1. wurtzite aluminum nitride (space group P6<sub>3</sub>mc, hexagonal), Zn-Ga pair (Zn<sub>Al</sub>–Ga<sub>Al</sub>), charge 0, spin 1/2, about Cs symmetry, nucleus: N with 3 Al at 1.90 Å and 1 Zn at 2.21 Å, with the most spin: HSE06 ¹⁴N A-tensor eigenvalue of smallest magnitude -11.0 MHz, principal component of A(¹⁴N) with the second-largest magnitude -11.0 MHz, ¹⁴N hyperfine A-tensor eigenvalue with the largest absolute value 76.4 MHz, core-polarization contribution to the ¹⁴N isotropic hyperfine coupling constant -29.1 MHz